PBEsol gives CsLaO2 [P63/mmc] (remark: without LO-TO splitting) a highest-frequency Γ mode without LO–TO splitting of 422 cm-1.
r²SCAN predicts that orthorhombic Ba2SrS3 [Immm] (remark: without LO-TO splitting) has a highest-frequency Γ mode without LO–TO splitting of 214 cm-1.
r²SCAN predicts that cubic NiAlSn [F-43m] (remark: without LO-TO splitting) has a highest-frequency Γ mode without LO–TO splitting of 247 cm-1.
SevenNet-l3i5 (machine-learned potential) predicts that triclinic ordered TiSnTe1.5S0.5Se2 [P1] (shear strain of +1.2% between the [010] and [001] directions) (remark: without LO-TO splitting) has a highest-frequency Γ mode without LO–TO splitting of 394 cm-1.
r²SCAN gives orthorhombic ZnSiAsP [I212121] (remark: without LO-TO splitting) a highest-frequency Γ mode without LO–TO splitting of 464 cm-1.
MACE-MPA-0 (machine-learned potential) predicts that tetragonal LaRh2B2C [I4/mmm] (remark: without LO-TO splitting) has a highest-frequency Γ mode without LO–TO splitting of 1206 cm-1.
r²SCAN gives tetragonal La2Pd2PBiO2 [P4mm] (at a pressure of 10 GPa) (remark: without LO-TO splitting) a highest-frequency Γ mode without LO–TO splitting of 408 cm-1.
r²SCAN+D3(BJ) gives α-CF4 [C2/c] (at a pressure of 4 GPa) (remark: without LO-TO splitting) a highest-frequency Γ mode without LO–TO splitting of 1311 cm-1.